Simulation summary

| crystal | space group | theory | result |
|---|---|---|---|
| NaIn(BF4)2 | P-3 | r2SCAN | me* (DOS) 1.1 m0; electron effective density of states (Nc) at 300 K 3e+19 per cm³; energy of the next conduction band above the lowest one 0.91 eV; hole effective mass 5.7 m0; effective hole mass for density of states calculations 11 m0; effective density of states in the valence band at 300 K 9.5e+20 per cm³ |
| KDySiSe₄ | P2₁, No. 4 | r2SCAN+rVV10 | me* (DOS) 2.1 m0; electron effective density of states (Nc) at 300 K 7.5e+19 per cm³; energy of the next conduction band above the lowest one 0.35 eV; hole effective mass 1.1 m0; effective hole mass for density of states calculations 2.6 m0; effective density of states in the valence band at 300 K 1e+20 per cm³ |
| K₃Tm₃US₈ | R-3m, No. 166 | r2SCAN+rVV10 | me* (DOS) 8.4 m0; electron effective density of states (Nc) at 300 K 6.1e+20 per cm³; gap to the next-higher conduction band in the same spin channel 0.12 eV; hole effective mass 24 m0; effective hole mass for density of states calculations 11 m0; effective density of states in the valence band at 300 K 9.1e+20 per cm³ |
| LaCuOS | P4/nmm, No. 129 | r2SCAN | me* (DOS) 0.89 m0; electron effective density of states (Nc) at 300 K 2.1e+19 per cm³; energy of the next conduction band above the lowest one 0.38 eV; hole effective mass 1.2 m0; effective hole mass for density of states calculations 2.4 m0; effective density of states in the valence band at 300 K 9.6e+19 per cm³ |
| RbNaSO₄ | P31c, No. 159 | r2SCAN | me* (DOS) 0.57 m0; electron effective density of states (Nc) at 300 K 1.1e+19 per cm³; energy of the next conduction band above the lowest one 1.26 eV; hole effective mass 11 m0; effective hole mass for density of states calculations 15 m0; effective density of states in the valence band at 300 K 1.4e+21 per cm³ |
| LiTaMo₂O₆ | R3, No. 146 | r2SCAN+U | me* (DOS) 9.2 m0; electron effective density of states (Nc) at 300 K 7e+20 per cm³; gap to the next-higher conduction band in the same spin channel 0.15 eV; hole effective mass 12 m0; effective hole mass for density of states calculations 9.3 m0; effective density of states in the valence band at 300 K 7.2e+20 per cm³ |
| Na₂MnCl₄ | Pbam, No. 55 | r2SCAN+U | me* (DOS) 4.5 m0; electron effective density of states (Nc) at 300 K 2.4e+20 per cm³; gap to the next-higher conduction band in the same spin channel 0.31 eV; hole effective mass 13 m0; effective hole mass for density of states calculations 15 m0; effective density of states in the valence band at 300 K 1.5e+21 per cm³ |
| Rb₂CaCdSb₂ | Ibam, No. 72 | r2SCAN+rVV10 | me* (DOS) 1.5 m0; electron effective density of states (Nc) at 300 K 4.8e+19 per cm³; energy of the next conduction band above the lowest one 0.10 eV; hole effective mass 1.7 m0; effective hole mass for density of states calculations 3.5 m0; effective density of states in the valence band at 300 K 1.6e+20 per cm³ |
| C₆H₁₆Cl₂N₁₂O | Cmc2₁, No. 36 | r2SCAN+rVV10 | me* (DOS) 3.6 m0; electron effective density of states (Nc) at 300 K 1.7e+20 per cm³; energy of the next conduction band above the lowest one 0.00 eV; hole effective mass 15 m0; effective hole mass for density of states calculations 15 m0; effective density of states in the valence band at 300 K 1.4e+21 per cm³ |
| C₁₁H₁₆Cl₂CuN₄ | P-1, No. 2 | r2SCAN+rVV10 | me* (DOS) 17 m0; electron effective density of states (Nc) at 300 K 1.8e+21 per cm³; gap to the next-higher conduction band in the same spin channel 2.87 eV; hole effective mass 25 m0; effective hole mass for density of states calculations 14 m0; effective density of states in the valence band at 300 K 1.3e+21 per cm³ |
| Na₂CdMnBr₆ | R3, No. 146 | r2SCAN+U+rVV10 | me* (DOS) 0.40 m0; electron effective density of states (Nc) at 300 K 6.4e+18 per cm³; gap to the next-higher conduction band in the same spin channel 0.67 eV; hole effective mass 1.5 m0; effective hole mass for density of states calculations 2.4 m0; effective density of states in the valence band at 300 K 9.5e+19 per cm³ |
| Ge2O3F2 | P-1 | r2SCAN | me* (DOS) 0.36 m0; electron effective density of states (Nc) at 300 K 5.3e+18 per cm³; energy of the next conduction band above the lowest one 3.27 eV; hole effective mass 5.7 m0; effective hole mass for density of states calculations 11 m0; effective density of states in the valence band at 300 K 8.6e+20 per cm³ |